an isolated pair of neutral Ni and Cd atoms, lowest electronic state found, the interaction energy over the bare nuclei's repulsion
functional: scalar-relativistic r2SCAN
remark: not checked against measurements
screening function φ(0.7 Å): 0.0220
screening function φ(0.8 Å): 0.0152
screening function φ(0.9 Å): 0.0107
screening function φ(1 Å): 0.00761
screening function φ(1.1 Å): 0.00537
screening function φ(1.2 Å): 0.00374

scandium–krypton neutral-atom pair in isolation, lowest-energy electronic solution found, interaction potential in units of the bare nucleus–nucleus Coulomb energy
functional: scalar-relativistic r2SCAN
remark: not checked against measurements
screening function φ(0.25 Å): 0.188
screening function φ(0.3 Å): 0.147
screening function φ(0.35 Å): 0.119
screening function φ(0.4 Å): 0.0960
screening function φ(0.45 Å): 0.0759
screening function φ(0.5 Å): 0.0612

hydrogen–cobalt neutral-atom pair in isolation, lowest-energy electronic solution found, interaction potential in units of the bare nucleus–nucleus Coulomb energy
functional: scalar-relativistic r2SCAN
remark: not checked against measurements; r2SCAN's free Co atom has a configuration that isn't the lowest in CCSD(T)
screening function φ(0.35 Å): 0.155
screening function φ(0.4 Å): 0.121
screening function φ(0.45 Å): 0.0957
screening function φ(0.5 Å): 0.0762
screening function φ(0.6 Å): 0.0490
screening function φ(0.7 Å): 0.0315

sulfur–manganese neutral-atom pair in isolation, lowest-energy electronic solution found, interaction potential in units of the bare nucleus–nucleus Coulomb energy
functional: scalar-relativistic r2SCAN
remark: not checked against measurements
screening function φ(1.1 Å): 0.00734
screening function φ(1.2 Å): 0.00496
screening function φ(1.3 Å): 0.00318
screening function φ(1.4 Å): 0.00182
screening function φ(1.5 Å): 0.000777
screening function φ(1.6 Å): 3.01e-06

an isolated pair of neutral Zn and Au atoms, lowest electronic state found, the interaction energy over the bare nuclei's repulsion
functional: scalar-relativistic r2SCAN
remark: not checked against measurements
screening function φ(0.8 Å): 0.0114
screening function φ(0.9 Å): 0.00782
screening function φ(1 Å): 0.00545
screening function φ(1.1 Å): 0.00382
screening function φ(1.2 Å): 0.00264
screening function φ(1.3 Å): 0.00180

phosphorus–bismuth neutral-atom pair in isolation, lowest-energy electronic solution found, interaction potential in units of the bare nucleus–nucleus Coulomb energy
functional: scalar-relativistic r2SCAN
remark: not checked against measurements
screening function φ(0.3 Å): 0.124
screening function φ(0.35 Å): 0.0976
screening function φ(0.4 Å): 0.0780
screening function φ(0.45 Å): 0.0627
screening function φ(0.5 Å): 0.0510
screening function φ(0.6 Å): 0.0350

indium–xenon neutral-atom pair in isolation, lowest-energy electronic solution found, interaction potential in units of the bare nucleus–nucleus Coulomb energy
functional: scalar-relativistic r2SCAN
remark: not checked against measurements
screening function φ(0.8 Å): 0.0159
screening function φ(0.9 Å): 0.0114
screening function φ(1 Å): 0.00811
screening function φ(1.1 Å): 0.00578
screening function φ(1.2 Å): 0.00419
screening function φ(1.3 Å): 0.00308

iron–copper neutral-atom pair in isolation, lowest-energy electronic solution found, interaction potential in units of the bare nucleus–nucleus Coulomb energy
functional: scalar-relativistic r2SCAN
remark: not checked against measurements
screening function φ(1.2 Å): 0.00317
screening function φ(1.3 Å): 0.00212
screening function φ(1.4 Å): 0.00133
screening function φ(1.5 Å): 0.000799
screening function φ(1.6 Å): 0.000424
screening function φ(1.8 Å): -2.94e-05

silicon–hafnium neutral-atom pair in isolation, lowest-energy electronic solution found, interaction potential in units of the bare nucleus–nucleus Coulomb energy
functional: scalar-relativistic r2SCAN
remark: not checked against measurements
screening function φ(0.25 Å): 0.163
screening function φ(0.3 Å): 0.124
screening function φ(0.35 Å): 0.0965
screening function φ(0.4 Å): 0.0767
screening function φ(0.45 Å): 0.0615
screening function φ(0.5 Å): 0.0494

oxygen–iridium neutral-atom pair in isolation, lowest-energy electronic solution found, interaction potential in units of the bare nucleus–nucleus Coulomb energy
functional: scalar-relativistic r2SCAN
remark: not checked against measurements
screening function φ(0.5 Å): 0.0515
screening function φ(0.6 Å): 0.0335
screening function φ(0.7 Å): 0.0214

fluorine–rubidium neutral-atom pair in isolation, lowest-energy electronic solution found, interaction potential in units of the bare nucleus–nucleus Coulomb energy
functional: scalar-relativistic r2SCAN
remark: not checked against measurements
screening function φ(0.45 Å): 0.0881
screening function φ(0.5 Å): 0.0730
screening function φ(0.6 Å): 0.0512
screening function φ(0.7 Å): 0.0351
screening function φ(0.8 Å): 0.0234
screening function φ(0.9 Å): 0.0155

rubidium–osmium neutral-atom pair in isolation, lowest-energy electronic solution found, interaction potential in units of the bare nucleus–nucleus Coulomb energy
functional: scalar-relativistic r2SCAN
remark: not checked against measurements; lacks spin-orbit coupling, which matters here
screening function φ(1.1 Å): 0.00390
screening function φ(1.2 Å): 0.00271
screening function φ(1.3 Å): 0.00188
screening function φ(1.4 Å): 0.00130
screening function φ(1.5 Å): 0.000890
screening function φ(1.6 Å): 0.000591

sulfur–gallium neutral-atom pair in isolation, lowest-energy electronic solution found, interaction potential in units of the bare nucleus–nucleus Coulomb energy
functional: scalar-relativistic r2SCAN
remark: not checked against measurements
screening function φ(0.2 Å): 0.262
screening function φ(0.25 Å): 0.204
screening function φ(0.3 Å): 0.159
screening function φ(0.35 Å): 0.124
screening function φ(0.4 Å): 0.0998
screening function φ(0.45 Å): 0.0818

nitrogen–xenon neutral-atom pair in isolation, lowest-energy electronic solution found, interaction potential in units of the bare nucleus–nucleus Coulomb energy
functional: scalar-relativistic r2SCAN
remark: not checked against measurements
screening function φ(0.2 Å): 0.258
screening function φ(0.25 Å): 0.199
screening function φ(0.3 Å): 0.158
screening function φ(0.35 Å): 0.128
screening function φ(0.4 Å): 0.106
screening function φ(0.45 Å): 0.0878

niobium–tantalum neutral-atom pair in isolation, lowest-energy electronic solution found, interaction potential in units of the bare nucleus–nucleus Coulomb energy
functional: scalar-relativistic r2SCAN
remark: not checked against measurements; lacks spin-orbit coupling, which matters here
screening function φ(1.1 Å): 0.00323
screening function φ(1.2 Å): 0.00211
screening function φ(1.3 Å): 0.00134
screening function φ(1.4 Å): 0.000804
screening function φ(1.5 Å): 0.000444
screening function φ(1.6 Å): 0.000204

oxygen–iodine neutral-atom pair in isolation, lowest-energy electronic solution found, interaction potential in units of the bare nucleus–nucleus Coulomb energy
functional: scalar-relativistic r2SCAN
remark: not checked against measurements
screening function φ(0.2 Å): 0.256
screening function φ(0.25 Å): 0.197
screening function φ(0.3 Å): 0.156
screening function φ(0.35 Å): 0.127
screening function φ(0.4 Å): 0.104
screening function φ(0.45 Å): 0.0856

oxygen–zinc neutral-atom pair in isolation, lowest-energy electronic solution found, interaction potential in units of the bare nucleus–nucleus Coulomb energy
functional: scalar-relativistic r2SCAN
remark: not checked against measurements
screening function φ(1.5 Å): -0.000430
screening function φ(1.6 Å): -0.000707

an isolated pair of neutral Fe and Lu atoms, lowest electronic state found, the interaction energy over the bare nuclei's repulsion
functional: scalar-relativistic r2SCAN
remark: not checked against measurements
screening function φ(1.3 Å): 0.00107
screening function φ(1.4 Å): 0.000616
screening function φ(1.5 Å): 0.000331
screening function φ(1.6 Å): 0.000162
screening function φ(1.8 Å): -4.24e-05
screening function φ(2 Å): -0.000104

phosphorus–platinum neutral-atom pair in isolation, lowest-energy electronic solution found, interaction potential in units of the bare nucleus–nucleus Coulomb energy
functional: scalar-relativistic r2SCAN
remark: not checked against measurements
screening function φ(0.25 Å): 0.160
screening function φ(0.3 Å): 0.123
screening function φ(0.35 Å): 0.0965
screening function φ(0.4 Å): 0.0766
screening function φ(0.45 Å): 0.0611
screening function φ(0.5 Å): 0.0490

krypton–hafnium neutral-atom pair in isolation, lowest-energy electronic solution found, interaction potential in units of the bare nucleus–nucleus Coulomb energy
functional: scalar-relativistic r2SCAN
remark: not checked against measurements
screening function φ(0.35 Å): 0.0830
screening function φ(0.4 Å): 0.0647
screening function φ(0.45 Å): 0.0513
screening function φ(0.5 Å): 0.0410
screening function φ(0.6 Å): 0.0258
screening function φ(0.7 Å): 0.0168

niobium–mercury neutral-atom pair in isolation, lowest-energy electronic solution found, interaction potential in units of the bare nucleus–nucleus Coulomb energy
functional: scalar-relativistic r2SCAN
remark: not checked against measurements
screening function φ(1.4 Å): 0.00148
screening function φ(1.5 Å): 0.00106
screening function φ(1.6 Å): 0.000765
screening function φ(1.8 Å): 0.000383
screening function φ(2 Å): 0.000176
screening function φ(2.2 Å): 6.62e-05

gallium–niobium neutral-atom pair in isolation, lowest-energy electronic solution found, interaction potential in units of the bare nucleus–nucleus Coulomb energy
functional: scalar-relativistic r2SCAN
remark: not checked against measurements
screening function φ(0.7 Å): 0.0228
screening function φ(0.8 Å): 0.0154
screening function φ(0.9 Å): 0.0108
screening function φ(1 Å): 0.00768
screening function φ(1.1 Å): 0.00547
screening function φ(1.2 Å): 0.00387

helium–beryllium neutral-atom pair in isolation, lowest-energy electronic solution found, interaction potential in units of the bare nucleus–nucleus Coulomb energy
functional: scalar-relativistic r2SCAN
remark: not checked against measurements
screening function φ(0.6 Å): 0.130
screening function φ(0.7 Å): 0.0919
screening function φ(0.8 Å): 0.0662
screening function φ(0.9 Å): 0.0495
screening function φ(1 Å): 0.0390
screening function φ(1.1 Å): 0.0319

chlorine–krypton neutral-atom pair in isolation, lowest-energy electronic solution found, interaction potential in units of the bare nucleus–nucleus Coulomb energy
functional: scalar-relativistic r2SCAN
remark: not checked against measurements
screening function φ(0.2 Å): 0.256
screening function φ(0.25 Å): 0.196
screening function φ(0.3 Å): 0.153
screening function φ(0.35 Å): 0.123
screening function φ(0.4 Å): 0.101
screening function φ(0.45 Å): 0.0839

lithium–zinc neutral-atom pair in isolation, lowest-energy electronic solution found, interaction potential in units of the bare nucleus–nucleus Coulomb energy
functional: scalar-relativistic r2SCAN
remark: not checked against measurements
screening function φ(1.3 Å): 0.00687
screening function φ(1.4 Å): 0.00542
screening function φ(1.5 Å): 0.00426
screening function φ(1.6 Å): 0.00333
screening function φ(1.8 Å): 0.00203
screening function φ(2 Å): 0.000994

fluorine–sulfur neutral-atom pair in isolation, lowest-energy electronic solution found, interaction potential in units of the bare nucleus–nucleus Coulomb energy
functional: scalar-relativistic r2SCAN
remark: not checked against measurements
screening function φ(1.4 Å): -0.00191

tellurium–bismuth neutral-atom pair in isolation, lowest-energy electronic solution found, interaction potential in units of the bare nucleus–nucleus Coulomb energy
functional: scalar-relativistic r2SCAN
remark: not checked against measurements; lacks spin-orbit coupling, which matters here
screening function φ(1.2 Å): 0.00313
screening function φ(1.3 Å): 0.00224
screening function φ(1.4 Å): 0.00162
screening function φ(1.5 Å): 0.00117
screening function φ(1.6 Å): 0.000829
screening function φ(1.8 Å): 0.000385

germanium–niobium neutral-atom pair in isolation, lowest-energy electronic solution found, interaction potential in units of the bare nucleus–nucleus Coulomb energy
functional: scalar-relativistic r2SCAN
remark: not checked against measurements
screening function φ(0.7 Å): 0.0228
screening function φ(0.8 Å): 0.0156
screening function φ(0.9 Å): 0.0111
screening function φ(1 Å): 0.00793
screening function φ(1.1 Å): 0.00566
screening function φ(1.2 Å): 0.00398

an isolated pair of neutral Zr and Tc atoms, lowest electronic state found, the interaction energy over the bare nuclei's repulsion
functional: scalar-relativistic r2SCAN
remark: not checked against measurements
screening function φ(0.7 Å): 0.0237
screening function φ(0.8 Å): 0.0164
screening function φ(0.9 Å): 0.0110

potassium–lanthanum neutral-atom pair in isolation, lowest-energy electronic solution found, interaction potential in units of the bare nucleus–nucleus Coulomb energy
functional: scalar-relativistic r2SCAN
remark: not checked against measurements; r2SCAN's free La atom has a configuration that isn't the lowest in CCSD(T)
screening function φ(2.8 Å): 3.71e-06
screening function φ(3 Å): -4.75e-05

magnesium–tungsten neutral-atom pair in isolation, lowest-energy electronic solution found, interaction potential in units of the bare nucleus–nucleus Coulomb energy
functional: scalar-relativistic r2SCAN
remark: not checked against measurements; lacks spin-orbit coupling, which matters here
screening function φ(0.9 Å): 0.0116
screening function φ(1 Å): 0.00849
screening function φ(1.1 Å): 0.00620
screening function φ(1.2 Å): 0.00446
screening function φ(1.3 Å): 0.00322
screening function φ(1.4 Å): 0.00236

sodium–rhenium neutral-atom pair in isolation, lowest-energy electronic solution found, interaction potential in units of the bare nucleus–nucleus Coulomb energy
functional: scalar-relativistic r2SCAN
remark: not checked against measurements; lacks spin-orbit coupling, which matters here
screening function φ(1.5 Å): 0.00161
screening function φ(1.6 Å): 0.00121
screening function φ(1.8 Å): 0.000674
screening function φ(2 Å): 0.000336
screening function φ(2.2 Å): 0.000129
screening function φ(2.4 Å): 5.45e-06